DFT results

Ba3HfTi2O9 (space group Pmm2) | PBE (remark: doubtful) | harmonic average of the effective mass of holes over crystal directions: 1.329 m0
InGaSe$_{2}$, nanosheet | PBE (remark: doubtful) | valence band maximum below the vacuum level: 5.84 eV